Task: estimate the r²SCAN+rVV10 result for β-MoTe2 (001) on hexagonal NbAu2 (10-10).
Answer: work of separation per unit area 1.79 J/m^2, minimum distance across the interface d_min 2.64 Å and contact potential Vc 0.70 eV

Task: estimate the r²SCAN+rVV10 result for cubic RuAl (100) on cubic CaS (100) (remark: this method failed a lab check: work of separation).
Answer: work of separation per unit area 1.92 J/m^2

Q: What does r²SCAN+rVV10 give for rhombohedral Bi4Te3 (10-11) on cubic BN (110)?
A: The work of separation per unit area is 0.36 J/m^2, the minimum distance across the interface d_min is 2.40 Å and the interface dipole potential is -0.48 eV.

Task: estimate the r²SCAN+rVV10 result for the LaScO3 (100) (orthorhombic perovskite structure)/Ni (111) interface (remark: this method failed a lab check: a work of adhesion's change between two substrates).
Answer: interface separation energy 1.54 J/m^2, work of adhesion (capped at twice the metal surface energy) 1.54 J/m^2 and contact angle θ 112 degrees

Q: What does r²SCAN+rVV10 give for tetragonal HfH2 (112) on cubic TiCoSb (110) (remark: this method failed a lab check: work of separation)?
A: The work of separation per unit area is 2.36 J/m^2.

Q: What does r²SCAN+rVV10 give for tetragonal Fe2B (001) on rhombohedral CdCN2 (01-12) (remark: this method failed a lab check: work of separation)?
A: The work of separation per unit area is 1.02 J/m^2.

Task: estimate the r²SCAN+rVV10 result for cubic Yb (111) on hexagonal Hf3Al3C5 (0001).
Answer: work of separation per unit area 2.03 J/m^2, minimum distance across the interface d_min 2.94 Å and contact potential Vc -0.50 eV

Task: estimate the r²SCAN+rVV10 result for hexagonal Hf (0001) on cubic RuAl (111).
Answer: work of separation per unit area 5.69 J/m^2, minimum distance across the interface d_min 2.34 Å and contact potential Vc 0.11 eV

Task: estimate the r²SCAN+rVV10 result for tetragonal BaSe3 (001) on orthorhombic GeAsSe (001).
Answer: work of separation per unit area 0.20 J/m^2, minimum distance across the interface d_min 3.38 Å and interface dipole potential -0.05 eV

Q: What does r²SCAN+rVV10 give for monoclinic La2Si2O7 (001) on trigonal SrSb2O6 (11-20)?
A: The work of separation per unit area is 1.62 J/m^2, the minimum distance across the interface d_min is 1.99 Å and the interface dipole potential is -0.68 eV.

Task: estimate the r²SCAN+rVV10 result for polar orthorhombic ZrO2 (110) on rhombohedral MgTiO3 (10-14).
Answer: work of separation per unit area 2.16 J/m^2, minimum distance across the interface d_min 1.95 Å and interface dipole potential -1.21 eV

Task: estimate the r²SCAN+rVV10 result for cubic ZrN (100) on cubic Yb (111).
Answer: work of separation per unit area 1.71 J/m^2 and minimum distance across the interface d_min 2.46 Å

Task: estimate the r²SCAN+rVV10 result for hexagonal NbN (10-10) on tetragonal InGaAs2 (001) [zincblende (100)] (remark: this method failed a lab check: work of separation).
Answer: work of separation per unit area 0.82 J/m^2

Q: What does r²SCAN+rVV10 give for P41212 TeO2(110) on Ibam Ba2ZnAs2(110)?
A: The work of separation per unit area is 1.40 J/m^2, the minimum distance across the interface d_min is 2.47 Å and the interface dipole potential is 1.46 eV.

Q: What does r²SCAN+rVV10 give for I-4 ZnAl2Se4(100) on Fm-3m LaN(100)?
A: The work of separation per unit area is 0.38 J/m^2, the minimum distance across the interface d_min is 3.31 Å and the interface dipole potential is 1.60 eV.

Task: estimate the r²SCAN+rVV10 result for hexagonal Hf (10-10) on B1 CdO (100) (remark: this method failed a lab check: work of separation).
Answer: work of separation per unit area 3.16 J/m^2

Task: estimate the r²SCAN+rVV10 result for cubic GeTe (100) on cubic CaTe (100).
Answer: work of separation per unit area 0.39 J/m^2, minimum distance across the interface d_min 2.92 Å and interface dipole potential 0.35 eV

Task: estimate the r²SCAN+rVV10 result for tetragonal CdSnAs2 (100) on tetragonal AgAlSe2 (101).
Answer: work of separation per unit area 0.55 J/m^2, minimum distance across the interface d_min 2.41 Å and interface dipole potential -0.83 eV

Task: estimate the r²SCAN+rVV10 result for P63/mmc Zr(0001) on I-42d CuInSe2(101) (remark: this method failed a lab check: work of separation).
Answer: work of separation per unit area 2.79 J/m^2

Q: What does r²SCAN+rVV10 give for cubic TiN (100) on cubic CoCr2O4 (100) (remark: this method failed a lab check: work of separation)?
A: The work of separation per unit area is 2.21 J/m^2.

Task: estimate the r²SCAN+rVV10 result for P-3m1 Mg3Sb2(0001) on P21/m Zn3Mo2O9(001).
Answer: work of separation per unit area 1.15 J/m^2, minimum distance across the interface d_min 1.98 Å and interface dipole potential 0.37 eV

Q: What does r²SCAN+rVV10 give for I4/mmm VNi3(001) on P213 RuSi(100) (remark: this method failed a lab check: work of separation)?
A: The work of separation per unit area is 4.78 J/m^2.

Q: What does r²SCAN+rVV10 give for hexagonal TaB2 (10-11) on monoclinic ZrSe3 (001) (remark: this method failed a lab check: work of separation)?
A: The work of separation per unit area is 0.83 J/m^2.

Task: estimate the r²SCAN+rVV10 result for P21/m ZrTe3(10-1) on F-43m HfPdSn(110) (remark: this method failed a lab check: work of separation).
Answer: work of separation per unit area 1.85 J/m^2

Task: estimate the r²SCAN+rVV10 result for rhombohedral PdCoO2 (01-15) on cubic CaTe (100) (remark: this method failed a lab check: work of separation).
Answer: work of separation per unit area 1.43 J/m^2

Q: What does r²SCAN+rVV10 give for tetragonal Pt2Si (112) on tetragonal WO3 (001) (remark: this method failed a lab check: work of separation)?
A: The work of separation per unit area is 0.64 J/m^2.

Q: What does r²SCAN+rVV10 give for the YVO4 (100) (zircon structure)/Re (0001) interface (remark: this method failed a lab check: a work of adhesion's change between two substrates)?
A: The interface separation energy is 1.00 J/m^2, the work of adhesion (capped at twice the metal surface energy) is 1.00 J/m^2 and the contact angle θ is 133 degrees.

Task: estimate the r²SCAN+rVV10 result for tetragonal AlInP2 (100) [zincblende (110)] on α-GaF3 (10-14).
Answer: work of separation per unit area 1.48 J/m^2, minimum distance across the interface d_min 1.77 Å and interface dipole potential -1.92 eV

Q: What does r²SCAN+rVV10 give for orthorhombic PbBr2 (100) on cubic BAs (100)?
A: The work of separation per unit area is 0.94 J/m^2, the minimum distance across the interface d_min is 2.08 Å and the interface dipole potential is 0.23 eV.

Q: What does r²SCAN+rVV10 give for rhombohedral Sb (0001) on hexagonal Y5Ge3 (0001)?
A: The work of separation per unit area is 1.84 J/m^2, the minimum distance across the interface d_min is 2.79 Å and the contact potential Vc is 1.63 eV.

Task: estimate the r²SCAN+rVV10 result for pyrite-type PtAs2 (110) on orthorhombic ScAlN2 (010) [wurtzite (10-10)].
Answer: work of separation per unit area 1.72 J/m^2, minimum distance across the interface d_min 1.84 Å and interface dipole potential 2.78 eV

Q: What does r²SCAN+rVV10 give for hexagonal CaAgP (0001) on cubic BAs (111)B?
A: The work of separation per unit area is 1.16 J/m^2 and the minimum distance across the interface d_min is 2.41 Å.